Calculated properties

Formula	Symmetry	Case	Functional	Remark	Result
GeSbS3	R-3, rhombohedral	-	SevenNet-l3i5+D3(BJ) (machine-learned potential)	-	formation energy -0.36 eV/atom
La5ScRh2Zn4	I4mm, tetragonal	-	PBEsol	-	density of states within about 0.4 eV of the Fermi level 0.889 states/eV per atom; highest zone-centre vibration of the computed cell 180.7 cm⁻¹
beta-HgS	F-43m, cubic	under uniaxial strain of -1% in the [001] direction	PBEsol+D3	doubtful: the differences between the cells may be largely numerical noise or rounding	lowest optical phonon at the zone centre (negative if imaginary) 213.5 cm⁻¹
MgLiCuSnSe4	I-4	-	r²SCAN50	-	energy of mixing from MgCu2SnSe4 and MgLi2SnSe4 in the I-4 structure 4.601 meV/atom